Calculated properties

Calculations on CuAl2Se4 (P-42m) with HSE06 hybrid DFT yield a D(E) averaged from about 0.4 eV below to about 0.4 eV above E_F of 0.393 states/eV per atom. With GGA-PBEsol, we obtain for Sn substituting for Al (site 4 of 6) in Al3As2Sb (P1) (1 in 12) a substitutional energy of 1.1 eV. Calculations on LaPt₄Pd (P6/mmm, No. 191) with PET-OMat-S (machine-learned potential) yield a bulk modulus B of 164 GPa. Calculations on Sc₅Si₃ (P6₃/mcm, No. 193) with HISS yield a D(E) averaged from about 0.4 eV below to about 0.4 eV above E_F of 0.410 states/eV per atom. With OFR2, we obtain for the point defect Ga_Ni in Co₂PdNi (P6̄m2, No. 187) (with 25% gallium) a D(E) averaged from about 0.4 eV below to about 0.4 eV above E_F of 1.006 states/eV per atom, an electron spin polarization in an energy window around E_F of -63.54 %, a total spin moment m_s of the cell of 16.99 Bohr magnetons and a largest local magnetic moment (spin contribution) of 1.850 Bohr magnetons. With r2SCAN+SOC, we obtain for a (100) slab of TiTaMo₄ (Cmmm, No. 65) (6.7 Å thick) a computed bandgap of 0.0 eV. With r2SCAN+SOC, we obtain for the point defect Mg_Sc in ScTiNi (P6̄2m, No. 189) (1 of 9 replaced) a D(E) averaged from about 0.4 eV below to about 0.4 eV above E_F of 0.788 states/eV per atom. Calculations on the point defect P_O (site 2 of 4) in m-LaVO₄ (1 of 16 replaced) with GGA-PBEsol yield a substitutional energy of 6.2 eV. Calculations on the point defect Cu_Mg in MgGeP₂ (I4̄2d, No. 122) (1 of 10 replaced) with r2SCAN meta-GGA yield a lattice parameter a of 5.732 Å, a lattice parameter c of 10.57 Å, a mean dopant–neighbour distance over the 4 closest atoms of 2.331 Å and a ΔV_atom/V_atom of -1.630 %. Calculations on TiMo3S6Te2 (P1) with r2SCAN+D3(BJ) yield a lattice parameter a of 3.248 Å, a unit-cell edge length b of 5.713 Å and a lattice parameter c of 13.19 Å. With HSEsol, we obtain for VO₂ (P1̄, No. 2) a net magnetization of 0.3 μ_B/atom. Calculations on the point defect Mg_Si (q = 0) (9-fold site) in MgScPt₄Si₂ (Amm2, No. 38) (24-atom cell, μ_i = μ_i(pure element)) with r2SCAN meta-GGA yield a defect formation energy of 0.8 eV. With r2SCAN-L, we obtain for the point defect Mo_Ti (q = 0) in TiMoCN (P6₃mc, No. 186) (32-atom cell, μ_i = μ_i(pure element)) (remark: doubtful: it includes the strain energy of another functional's geometry) a defect formation energy of 1.0 eV. With SCAN+rVV10, we obtain for CaThBr₆ (Pmma, No. 51) a computed bandgap of 2.6 eV. With GGA-PBEsol, we obtain for a (100) slab of InAsO₄ (I4₁/amd, No. 141) (10.3 Å thick) an ionization potential (IP) of 7.9 eV. Calculations on a (101̄0) slab of CsIBr₂ (R3̄m, No. 166) (3.7 Å thick) with GGA-PBEsol (remark: doubtful: a label or description may not fit the structure that was computed) yield an ionization potential (IP) of 6.5 eV. With r2SCAN meta-GGA, we obtain for a neutral N interstitial in Ti4InSbN2 (P-6m2) (32-atom cell, from the pure elements) a defect formation energy of 0.0 eV. Calculations on the point defect Clᵢ (q = 0) in RbCdInCl₆ (P312, No. 149) (27-atom supercell) with HSE06 hybrid DFT yield a largest host-atom relaxation distance of 0.435 Å. Calculations on the (101) surface of Mn2Pd3 (I4/mmm) (9.0 Å film) with DFT-LDA (remark: not the ground state) yield a net magnetization of 1.8 μ_B/atom. With HSE06 hybrid DFT, we obtain for a (112̄0) slab of RbTlZn₂Sb₂ (P3̄m1, No. 164) (9.0 Å thick) a computed bandgap of 1.1 eV. Calculations on a (112̄0) slab of NiSiP₂ (P3m1, No. 156) (3.4 Å thick) with r2SCAN meta-GGA yield a nearest-neighbor distance averaged over all atoms of 2.132 Å, a film thickness (nucleus to nucleus) of 2.127 Å and a shortest interatomic distance d_min of 2.105 Å. Calculations on a (101̄0) slab of LaScCu₄ (P6/mmm, No. 191) (11.0 Å thick) with HISS yield a computed bandgap of 0.0 eV. With DFT-LDA, we obtain for a (110) slab of IrRh (Pmmn, No. 59) (11.0 Å thick) a work function φ of 5.7 eV. Calculations on the point defect Se_S (3-fold site) in stibnite (Sb₂S₃) (1 of 24 replaced) with r2SCAN+D3(BJ) yield a substitutional energy of 0.2 eV.